Calculated properties

- gaseous PH2(tBu)⁺, doublet, cation of: (tert-butyl)phosphine: ωB97X-D3(BJ) P–H distance (center to ligand) 1.407 angstrom, P–C distance (center to ligand) 1.818 angstrom, bond angle ∠(C–P–H) 113 degrees, angle H-P-H 107 degrees
- gaseous PH(SiH3)⁻, singlet, anion of: hydrido(silyl)phosphorus: ωB97X-D3(BJ) P–H distance (center to ligand) 1.429 angstrom, P–Si distance 2.172 angstrom, bond angle ∠(H–P–Si) 92 degrees
- gaseous PH(CF3)⁺, singlet, rearranged, cation of: hydrido(trifluoromethyl)phosphorus: ωB97X-D3(BJ) P–H distance 1.424 angstrom, P–C distance 1.851 angstrom
- gaseous PH2(NCO)⁺, doublet, cation of: (isocyanato)phosphine: ωB97X-D3(BJ) P–H distance (center to ligand) 1.407 angstrom, P–N distance 1.599 angstrom, angle H-P-H 110 degrees, smallest H–P–N bond angle 108 degrees, widest H–P–N angle 112 degrees